Computed values

When a Zn atom (with a share of the trapped electrons; neighbours O at 1.92, 2.09 and 2.09 Å; nearest metal Zn at 2.32 Å; 2.51 Å from the defect) at interstitial H (charge -1; as a hydroxyl; nearest metals Zn at 2.4 Å, Zn at 2.4 Å, Zn at 2.5 Å, Zn at 2.5 Å and Ga at 2.6 Å) in low-density non-crystalline InGaZnO$_{4}$ (mass density 4.75 g/cm³) is calculated with DFT-r2SCAN (remark: a learned potential made the glass; it may ionize in a larger cell; metals trap two of the electrons, and in HSE06 such forms are almost never as stable as charge +1), the gain of s electrons in the atom's sphere (relative to the same atom without the defect) is 0.11.
When a Ga atom (with a share of the trapped electrons; neighbours O at 1.86, 1.91 and 1.95 Å; nearest metal In at 2.60 Å; 2.54 Å from the defect) at an O vacancy holding one H (charge -1; as H on metal; the missing O was bonded to 2 In, 1 Ga and 1 Zn; nearest metals In at 2.0 Å, Zn at 2.0 Å, Ga at 2.5 Å, In at 2.6 Å and Zn at 3.1 Å) in amorphous oxide with a metal composition of In:Ga:Zn = 1:3:6 is calculated with DFT-r2SCAN (remark: a learned potential made the glass; the structure isn't a minimum in HSE06; metals trap two of the electrons, and in HSE06 such forms are almost never as stable as charge +1; includes a lasting rearrangement of the glass), the gain of s electrons in the atom's sphere (relative to the same atom without the defect) is 0.16.
We ran DFT-r2SCAN on an In atom (with a share of the trapped electrons; neighbours O at 2.16, 2.23, 2.33 and 2.55 Å; nearest metal In at 3.20 Å; 3.32 Å from the defect) at interstitial H (charge -1; as a hydroxyl; nearest metals In at 2.5 Å, In at 2.8 Å, In at 2.8 Å, Ga at 2.8 Å and Zn at 2.9 Å) in amorphous oxide with a metal composition of In:Ga:Zn = 10:1:1 (remark: a learned potential made the glass; it may ionize in a larger cell; metals trap two of the electrons, and in HSE06 such forms are almost never as stable as charge +1; includes a lasting rearrangement of the glass) and found that its gain of s electrons in the atom's sphere (relative to the same atom without the defect) is 0.19.
We ran DFT-r2SCAN on a Ga atom (with a share of the trapped electrons; neighbours O at 1.88, 1.90 and 1.98 Å; nearest metal Ga at 2.57 Å; 1.41 Å from the defect) at an O vacancy (charge 0; the missing O was bonded to 3 Ga; nearest metals Ga at 1.4 Å, Ga at 1.7 Å, Ga at 1.9 Å, Zn at 3.5 Å and Zn at 3.5 Å) in amorphous oxide with a metal composition of In:Ga:Zn = 1:3:2 (remark: a learned potential made the glass) and found that its gain of s electrons in the atom's sphere (relative to the same atom without the defect) is 0.09.
When a Ga atom (with a share of the trapped electrons; neighbours O at 1.92, 1.93 and 1.96 Å; nearest metal Ga at 2.58 Å; 1.51 Å from the defect) at an O vacancy (charge 0; the missing O was bonded to 2 Ga and 1 Zn; nearest metals Ga at 1.5 Å, Ga at 1.6 Å, Zn at 2.1 Å, Zn at 3.4 Å and Ga at 3.5 Å) in amorphous oxide with a metal composition of In:Ga:Zn = 1:2:1 is calculated with DFT-r2SCAN (remark: a learned potential made the glass), the gain of s electrons in the atom's sphere (relative to the same atom without the defect) is 0.10.
When a Ga atom (with a share of the trapped electrons; neighbours O at 1.94, 1.97, 2.01 and 2.02 Å; nearest metal In at 2.77 Å; 4.69 Å from the defect) at interstitial H (charge -1; as a hydroxyl; nearest metals In at 2.6 Å, In at 2.6 Å, Zn at 2.7 Å, In at 2.8 Å and In at 2.8 Å) in amorphous oxide with a metal composition of In:Ga:Zn = 4:1:1 is calculated with DFT-r2SCAN (remark: a learned potential made the glass; metals trap two of the electrons, and in HSE06 such forms are almost never as stable as charge +1), the gain of s electrons in the atom's sphere (relative to the same atom without the defect) is 0.06.
We ran DFT-r2SCAN on a Ga atom (with a share of the trapped electrons; neighbours O at 1.89, 1.91 and 1.94 Å; nearest metal Zn at 2.70 Å; 1.74 Å from the defect) at an O vacancy (charge 0; the missing O was bonded to 2 In, 1 Ga and 1 Zn; nearest metals Zn at 1.7 Å, Ga at 1.7 Å, In at 2.6 Å, In at 3.0 Å and In at 3.7 Å) in amorphous oxide with a metal composition of In:Ga:Zn = 3:2:1 (remark: a learned potential made the glass) and found that its gain of s electrons in the atom's sphere (relative to the same atom without the defect) is 0.09.
When an In atom (with a share of the trapped electrons; neighbours O at 2.15, 2.19 and 2.35 Å; H at 2.09 Å; nearest metal In at 2.75 Å; 1.44 Å from the defect) at an O vacancy holding one H (charge -1; as H on metal; the missing O was bonded to 3 In; nearest metals In at 1.4 Å, In at 2.1 Å, In at 2.3 Å, Zn at 2.9 Å and Zn at 3.3 Å) in amorphous oxide with a metal composition of In:Ga:Zn = 4:2:3 is calculated with DFT-r2SCAN (remark: a learned potential made the glass; it may ionize in a larger cell; metals trap two of the electrons, and in HSE06 such forms are almost never as stable as charge +1), the gain of s electrons in the atom's sphere (relative to the same atom without the defect) is 0.15.
When a Zn atom (with a share of the trapped electrons; neighbours O at 1.96 and 2.05 Å; nearest metal Zn at 2.41 Å; 4.02 Å from the defect) at interstitial H (charge -1; as a hydroxyl; nearest metals Zn at 2.4 Å, Zn at 2.4 Å, Zn at 2.6 Å, Zn at 2.6 Å and Zn at 2.7 Å) in a-Ga-Zn-O (cation ratio Ga:Zn = 1:5) is calculated with DFT-r2SCAN (remark: a learned potential made the glass; metals trap two of the electrons, and in HSE06 such forms are almost never as stable as charge +1; includes a lasting rearrangement of the glass), the gain of s electrons in the atom's sphere (relative to the same atom without the defect) is 0.17.
When an In atom (with a share of the trapped electrons; neighbours O at 2.07, 2.14 and 2.15 Å; nearest metal In at 2.87 Å; 1.81 Å from the defect) at an O vacancy (charge 0; the missing O was bonded to 4 In; nearest metals In at 1.8 Å, In at 2.2 Å, In at 2.3 Å, In at 2.4 Å and Ga at 3.6 Å) in amorphous In-Ga oxide (In:Ga = 3:1) is calculated with DFT-r2SCAN (remark: a learned potential made the glass), the gain of s electrons in the atom's sphere (relative to the same atom without the defect) is 0.12.
We ran DFT-r2SCAN on an In atom (with a share of the trapped electrons; neighbours O at 2.12, 2.21, 2.22, 2.23 and 2.23 Å; nearest metal Zn at 2.91 Å; 2.06 Å from the defect) at an O vacancy (charge 0; the missing O was bonded to 2 In and 1 Zn; nearest metals In at 1.4 Å, In at 2.1 Å, Zn at 2.2 Å, In at 3.2 Å and Zn at 3.3 Å) in amorphous In-Ga-Zn oxide (In:Ga:Zn = 5:1:3) (remark: a learned potential made the glass) and found that its gain of s electrons in the atom's sphere (relative to the same atom without the defect) is 0.05.
When an In atom (with a share of the trapped electrons; neighbours O at 2.15 and 2.18 Å; nearest metal Zn at 2.85 Å; 1.23 Å from the defect) at an O vacancy (charge 0; the missing O was bonded to 1 In and 3 Zn; nearest metals In at 1.2 Å, Zn at 2.0 Å, Zn at 2.4 Å, Zn at 2.8 Å and Zn at 3.3 Å) in amorphous oxide with a metal composition of In:Ga:Zn = 3:1:1 is calculated with DFT-r2SCAN (remark: a learned potential made the glass), the gain of s electrons in the atom's sphere (relative to the same atom without the defect) is 0.28.
We ran DFT-r2SCAN on a Zn atom (with a share of the trapped electrons; neighbours O at 1.92 and 1.97 Å; nearest metal Zn at 2.39 Å; 1.49 Å from the defect) at an O vacancy (charge 0; the missing O was bonded to 4 Zn; nearest metals Zn at 1.5 Å, Zn at 1.8 Å, Zn at 1.9 Å, Zn at 2.8 Å and Zn at 3.3 Å) in amorphous oxide with a metal composition of In:Ga:Zn = 1:1:4 (remark: a learned potential made the glass) and found that its gain of s electrons in the atom's sphere (relative to the same atom without the defect) is 0.11.
When a Ga atom (with a share of the trapped electrons; neighbours O at 1.90, 1.93 and 2.14 Å; nearest metal Ga at 2.55 Å; 1.46 Å from the defect) at an O vacancy (charge 0; the missing O was bonded to 2 Ga and 1 Zn; nearest metals Ga at 1.5 Å, Ga at 1.8 Å, Ga at 3.2 Å, Zn at 3.3 Å and Zn at 3.4 Å) in amorphous oxide with a metal composition of In:Ga:Zn = 1:1:2 is calculated with DFT-r2SCAN (remark: a learned potential made the glass; includes a lasting rearrangement of the glass), the gain of s electrons in the atom's sphere (relative to the same atom without the defect) is 0.13.
When an In atom (with a share of the trapped electrons; neighbours O at 2.17, 2.19 and 2.24 Å; nearest metal Zn at 3.09 Å; 2.58 Å from the defect) at interstitial H (charge -1; as a hydroxyl; nearest metals Ga at 2.4 Å, In at 2.6 Å, In at 2.7 Å, Zn at 3.3 Å and In at 3.6 Å) in amorphous oxide with a metal composition of In:Ga:Zn = 3:1:2 is calculated with DFT-r2SCAN (remark: a learned potential made the glass; it may ionize in a larger cell; metals trap two of the electrons, and in HSE06 such forms are almost never as stable as charge +1), the gain of s electrons in the atom's sphere (relative to the same atom without the defect) is 0.27.
We ran DFT-r2SCAN on an In atom (with a share of the trapped electrons; neighbours O at 2.12, 2.23, 2.29 and 2.51 Å; H at 2.33 Å; nearest metal In at 2.98 Å; 2.1 Å from the defect) at an O vacancy holding one H (charge -1; as H on metal; the missing O was bonded to 2 In and 1 Zn; nearest metals Zn at 1.8 Å, In at 2.1 Å, In at 2.3 Å, In at 3.3 Å and In at 3.4 Å) in amorphous oxide with a metal composition of In:Ga:Zn = 2:1:3 (remark: a learned potential made the glass; metals trap two of the electrons, and in HSE06 such forms are almost never as stable as charge +1; includes a lasting rearrangement of the glass) and found that its gain of s electrons in the atom's sphere (relative to the same atom without the defect) is 0.14.